- bare TiN(100), surface Ti atom (bonded to 5 N, and to 2 C of the adsorbate; 0.4 Å above the adsorbate-free surface's top heavy atom) beside intact adsorbed 3-hexyne, coverage 0.86 per nm²: PBEsol ΔSCF on r²SCAN+rVV10 geometries (remark: its lab check passed, but had no case like this; its calibration, in a metal, may not carry over; a bond of the surface opens) Ti 2p3/2 BE (vs. EF, one-point calibration to experiment) 454.71 eV
- amorphous ZrO₂ layer between (001)-oriented TiN electrodes with an additional 5.2 oxygen atoms per square nanometre, Ti atom (bonded to 2 O at 1.86 to 2.00 Å and 5 N at 2.10 to 2.42 Å; bonded to the added O; in the electrode's outer plane) at interstitial O (1.9 Å into the amorphous ZrO2 from the electrode's outer plane) in a stack: LAK ΔSCF on r²SCAN geometries (remark: atoms' shifts narrowly missed their lab check; one small model of the interface; includes a wider rearrangement of the stack) Ti 2p3/2 BE (vs. EF, calibrated to one measured line) 456.14 eV, Ti 2p XPS peak shift on the binding-energy scale, measured from the mean position inside the defect-free electrode 1.18 eV
- anatase TiO₂(001) hydroxylated to 4.7 terminal OH groups/nm², Ti atom (in C6H18N3Ti; bonded to 3 N, and to O of the surface) of the adsorbed product of the step O-H* + Ti(NMe2)4 → O-Ti(NMe2)3* + HNMe2, coverage 0.78 × 10¹⁴ cm⁻²: r²SCAN ΔSCF on r²SCAN+rVV10 geometries (remark: its lab check passed, but had no case like this; the real surface's full reconstruction is left out; its calibration, in a metal, may not carry over; the product may have lower forms; less sure for a transition metal in a compound) Ti 2p3/2 XPS binding energy referred to the vacuum level of the surface before adsorption and calibrated to a single measured peak 461.01 eV
- clean (001)-oriented C54 TiSi₂ surface, surface Ti atom (bonded to 8 Si, and to Cl and Ti of the adsorbate; level with the adsorbate-free surface's top heavy atom; one of 2 alike) beside reacted TiCl4 (split into Cl3Ti (on Si and Ti) and Cl (on Ti)), coverage 0.64 × 10¹⁴ cm⁻²: PBEsol ΔSCF on r²SCAN+rVV10 geometries (remark: its lab check passed, but had no case like this; the thin slab distorts; the surface is metastable, as it has a lower form; its calibration, in a metal, may not carry over; other products may be lower) Ti 2p3/2 BE (vs. EF, one-point calibration to experiment) 453.94 eV
- Mo(110)-(2×1) with 0.5 ML of O in threefold hollow sites, Ti atom (in Cl3Ti; bonded to 3 Cl, and to 2 O of the surface) of the adsorbed product of the step TiCl4 → TiCl3* + Cl*, coverage 0.89 × 10¹⁴ cm⁻²: RPBE ΔSCF on r²SCAN+rVV10 geometries (remark: its lab check passed, but had no case like this; its calibration, in a metal, may not carry over; the product may have lower forms; less sure for a transition metal in a compound) Ti 2p3/2 BE (vs. EF, one-point calibration to experiment) 455.57 eV
- clean (100)-oriented TiC surface: PBEsol ΔSCF on r²SCAN+rVV10 geometries (remark: its lab check passed, but had no case like this; its calibration, in a metal, may not carry over) EB(Ti 2p3/2) in the bulk (interior line, EF = 0, calibrated to one experimental peak) 454.27 eV
- hydroxylated α-Al₂O₃(0001) termination with 15.3 μ-OH/nm², Ti atom (in Cl3Ti; bonded to 3 Cl, and to 3 O of the surface) of the adsorbed product of the step O-H* + TiCl4 → O-TiCl3* + HCl, coverage 0.73 × 10¹⁴ cm⁻²: HSE06 ΔSCF on r²SCAN+rVV10 geometries (remark: its lab check passed, but had no case like this; its calibration, in a metal, may not carry over; the product may have lower forms; less sure, as electrons probably drifted into a level that the hole pulls down; less sure for a transition metal in a compound) Ti 2p3/2 XPS binding energy referred to the vacuum level of the surface before adsorption and calibrated to a single measured peak 462.19 eV
- non-crystalline Si₃N₄ functionalized with NH₂ at 4.3 groups/nm² and NH at 4.3 groups/nm², Ti atom (bonded to 4 N, and to N of the surface) of intact adsorbed Ti(NMe2)4, coverage 0.86 × 10¹⁴ cm⁻²: HSE06 ΔSCF on r²SCAN+rVV10 geometries (remark: its lab check passed, but had no case like this; one small patch, and a learned potential made the glass; the surface is metastable, as it has a lower form; partly dissociated, with a bond stretched by over 18%; its calibration, in a metal, may not carry over; a bond of the surface opens; less sure, as electrons probably drifted into a level that the hole pulls down; less sure for a transition metal in a compound) Ti 2p3/2 XPS binding energy referred to the vacuum level of the surface before adsorption and calibrated to a single measured peak 460.38 eV
- clean (110)-oriented NiAl surface, Ti atom (bonded to 4 F, and to Ni of the surface) of intact adsorbed TiF4, coverage 1.08 × 10¹⁴ cm⁻²: r²SCAN ΔSCF on r²SCAN+rVV10 geometries (remark: its lab check passed, but had no case like this; its calibration, in a metal, may not carry over; less sure for a transition metal in a compound) Ti 2p3/2 BE (vs. EF, one-point calibration to experiment) 455.78 eV
- clean Si(100)-p(2×2) with buckled dimers, Ti atom (in I3Ti; bonded to 3 I, and to 3 Si of the surface) of reacted TiI4 (split into I3Ti (on Si) and I (on Si)), coverage 0.85 × 10¹⁴ cm⁻²: r²SCAN ΔSCF on r²SCAN+rVV10 geometries (remark: its lab check passed, but had no case like this; its calibration, in a metal, may not carry over; other products may be lower; less sure, as electrons probably drifted into a level that the hole pulls down; less sure for a transition metal in a compound) Ti 2p3/2 XPS binding energy referred to the vacuum level of the surface before adsorption and calibrated to a single measured peak 460.15 eV
- gaseous titanium tetrafluoride (TiF4), Ti atom (bonded to 4 F), isolated molecule: r²SCAN ΔSCF on r²SCAN+rVV10 geometries (remark: its calibration, in a metal, may not carry over; less sure for a transition metal in a compound) Ti 2p3/2 XPS binding energy on the vacuum scale with single-line experimental calibration 467.37 eV
- TiN(111)/o-Hf₀.₅Zr₀.₅O₂/TiN(111) capacitor with 5.6 excess O atoms/nm², Ti atom (bonded to 7 O at 2.08 to 2.23 Å and 1 Zr at 2.62 Å; 3.1 Å from the defect's centre; 2.5 Å into the orthorhombic Hf0.5Zr0.5O2 from the electrode's outer plane that the polarization points towards) at Al on N's site (in the electrode's outer plane that the polarization points towards) in a stack: PBEsol ΔSCF on r²SCAN geometries (remark: atoms' shifts narrowly missed their lab check; one small model of the interface; the oxide has a head-to-head domain wall; includes a wider rearrangement of the stack; atoms move off their sites) Ti 2p3/2 BE (vs. EF, calibrated to one measured line) 455.21 eV, Ti 2p XPS peak shift on the binding-energy scale, measured from the mean position inside the defect-free electrode -0.39 eV, initial-state contribution to the Ti 2p core-level shift relative to the mean line position inside the electrode without the defect -0.56 eV, final-state contribution to the Ti 2p core-level shift relative to the mean line inside the electrode without the defect 0.17 eV
- amorphous HfO2 between Ti3AlC(001) electrodes, Ti atom (bonded to 1 O at 2.00 Å, 1 C at 2.09 Å and 4 Al at 2.74 to 3.05 Å; in the electrode's outer plane) in a stack: r²SCAN ΔSCF (remark: atoms' shifts narrowly missed their lab check; one small model of the interface; the stack's own moments are left out) Ti 2p3/2 BE (vs. EF, calibrated to one measured line) 454.19 eV, EB(Ti 2p) − mean EB(Ti 2p, electrode interior) -0.04 eV
- amorphous HfO₂ layer between (001)-oriented TiN electrodes with an additional 5.2 oxygen atoms per square nanometre, Ti atom (bonded to 2 O at 1.74 to 1.86 Å and 2 N at 1.96 to 2.00 Å; 1.6 Å from the defect's centre; 1.0 Å outside the electrode's outer plane) at a Ti vacancy (in the electrode's outer plane) in a stack: r²SCAN ΔSCF (remark: atoms' shifts narrowly missed their lab check; one small model of the interface; the stack has a lower, rebuilt form; atoms move off their sites) Ti 2p3/2 BE (vs. EF, calibrated to one measured line) 456.30 eV, Ti 2p XPS peak shift on the binding-energy scale, measured from the mean position inside the defect-free electrode 1.24 eV
- hydroxylated m-HfO₂(1̄11) slab with 2.3 singly coordinated and 2.3 bridge-bonded OH groups per nm² of surface, Ti atom (in Cl3Ti; bonded to 3 Cl, and to 2 O of the surface) of the adsorbed product of the step O-H* + TiCl4 → O-TiCl3* + HCl, coverage 0.76 × 10¹⁴ cm⁻²: r²SCAN ΔSCF on r²SCAN+rVV10 geometries (remark: its lab check passed, but had no case like this; its calibration, in a metal, may not carry over; the product may have lower forms; less sure, as electrons probably drifted into a level that the hole pulls down; less sure for a transition metal in a compound) Ti 2p3/2 XPS binding energy referred to the vacuum level of the surface before adsorption and calibrated to a single measured peak 462.65 eV
- gaseous (cyclopentadienyl)tris(dimethylamido)titanium (TiCp(NMe2)3), Ti atom (bonded to 3 N and 5 C), isolated molecule: HSE06 ΔSCF on r²SCAN+rVV10 geometries (remark: its calibration, in a metal, may not carry over; less sure for a transition metal in a compound) Ti 2p3/2 XPS binding energy on the vacuum scale with single-line experimental calibration 460.65 eV